{"compound": "methylated amorphous SiO2 (a model of SiOCH), with 2.8 Si-CH3 and 1.4 OH per nm²", "system": "bis(N,N'-diisopropylacetamidinato)manganese adsorbed on a full inhibitor layer of (dimethylamino)trimethylsilane (bound by SiMe3(NMe2) + H* → SiC3H9* + C2H7N; 0.7 per nm²), 1.45 nm² cell, gas at 10 Pa", "method": "transition-state theory on r2SCAN+rVV10", "remark": "not checked against measurements; one patch of a glass that a learned potential made; the slab may have a lower form; with estimated vibrations", "log10 of the equilibrium fractional coverage of the molecular (non-dissociated) precursor state at 250 °C, ignoring its reactions": -7.6}